| compound | symmetry | case | method | net magnetic moment μ [μB per atom] | measured |
|---|---|---|---|---|---|
| VSrS3 | Pm-3m | constrained to the SrSiS3 lattice | WC | 0.00 | - |
| ReTiS3Se | R3m | - | BEEF-vdW | 0.05 | - |
| NiPS3 | C2/m | +2% uniaxial strain along [100] | rev-vdW-DF2 | 0.00 | - |
| ScFe5 | P6/mmm | - | MS-B86bl | 1.84 | - |
| Co | P4132 | -3.6% biaxial strain in the (001) plane, other dimensions held | r2SCAN | 1.72 | unstrained Co (hexagonal, P63/mmc): saturation moment per atom = 1.715 μB (near 0 K) |
| IrFe3Sc2 | R-3m | all spins aligned parallel | LDA+SOC | 0.66 | - |
| MnRh2In | P4/mmm | +1% biaxial strain in the (001) plane | optB86b-vdW | 1.08 | - |
| Al5Fe6Ge | Cmmm | - | SOGGA | 0.26 | - |
| Ni2Cd | Pnma | - | BEEF-vdW | 0.07 | - |
| Fe5Si | P-3m1 | ε_biax = -1% in the (0001) plane | r2SCAN+rVV10 | 2.03 | - |
| FeHf2N | P63/mmc | - | TM | 0.23 | - |
| NiCo4Ir3 | P4mm | - | PBEsol | 0.68 | - |